First-principles data

With r2SCAN molecular dynamics, we obtain for one impact of a neutral 25 eV Ar atom on Si(100)-(2×1) surface with all dimers doubly occupied by H (one per dimer atom) (incident along the normal, aimed at a point 0.1 Å from the middle of the widest gap between the top atoms, on a line that passes 1.91 Å from Si 1.2 Å below the top and 0.15 Å from Si 2.5 Å below the top, slab at 0 K, depths below the host's highest atom, negative above it) (remark: one trajectory, not a mean) an E_k(slab) after 39.9 fs of 5.11 eV, an E_k(slab) after 41.8 fs of 7.76 eV, an E_k(slab) after 166.4 fs of 4.14 eV, an E_k(slab) after 291.8 fs of 5.40 eV, an E_k(slab) after 417.2 fs of 3.18 eV and an E_k(slab) after 542.6 fs of 2.77 eV.
With r2SCAN molecular dynamics, we obtain for one impact of a neutral 25 eV He atom on clean W(100) surface (incident along the normal, on a line that passes 0.81 Å from W at the top and 1.67 Å from W 1.5 Å below the top, slab at 0 K, depths below the host's highest atom, negative above it) (remark: one trajectory, not a mean) an E_k(slab) after 0.4 fs of 0.00 eV, an E_k(slab) after 2.2 fs of 0.00 eV, an E_k(slab) after 4.1 fs of 0.00 eV, an E_k(slab) after 6 fs of 0.00 eV, an E_k(slab) after 8 fs of 0.04 eV and an E_k(slab) after 10.5 fs of 0.51 eV.
Calculations on one impact of a neutral 14.3 eV Xe atom on bare Pt(111) (incident at 45° from the normal, on a line that passes 1.34 Å from Pt at the top and 1.03 Å from Pt at the top, slab at 0 K, depths below the host's highest atom, negative above it) with r2SCAN molecular dynamics (remark: one trajectory, not a mean) yield an E_k(slab) after 1.3 fs of 0.00 eV, an E_k(slab) after 16.5 fs of 0.00 eV, an E_k(slab) after 30.6 fs of 0.00 eV, an E_k(slab) after 44.7 fs of 0.00 eV, an E_k(slab) after 59 fs of 0.01 eV and an E_k(slab) after 73.6 fs of 0.05 eV.
With r2SCAN molecular dynamics, we obtain for one impact of a neutral 14 eV Ar atom on graphite(0001) (incident at 45° from the normal, on a line that passes 1.42 Å from C at the top and 0.43 Å from C at the top, slab at 0 K, depths below the host's highest atom, negative above it) (remark: one trajectory, not a mean) an E_k(slab) after 1.3 fs of 0.00 eV, an E_k(slab) after 9.2 fs of 0.00 eV, an E_k(slab) after 17.2 fs of 0.04 eV, an E_k(slab) after 25.7 fs of 0.49 eV, an E_k(slab) after 31.5 fs of 1.43 eV and an E_k(slab) after 35.7 fs of 2.24 eV.